Computed values

compound, space group, functional, total magnetic moment per atom [Bohr magnetons per atom]
ordered ZrGe0.75Si0.25, "Pmm2, no. 25", r2SCAN, 0.0
Zn2Fe7O12, "I41/amd, no. 141", r2SCAN+U, 1.2
Zn20BeS20, "P1, no. 1", r2SCANh, 0.0
Ta29AsN50, "Amm2, no. 38", r2SCAN, 0.0
ordered GaSb0.5As0.5, "Pmc21, no. 26", r2SCAN+rVV10, 0.0
Tl10Sr12O17, "P-3m1, no. 164", HSE06, 0.0
NbRuBe, Pmma, r2SCAN, 0.0
CaZrS3, R-3, r2SCAN, 0.0
SrAg2O2, "P41212, no. 92", r2SCAN, 0.0
Pb2Mn5O12, "C2/m, no. 12", r2SCAN+U+rVV10, 0.0
Sc8B8N3Br, "P3m1, no. 156", r2SCAN, 0.0
Ga4GeAs3, "P-43m, no. 215", r2SCAN, 0.0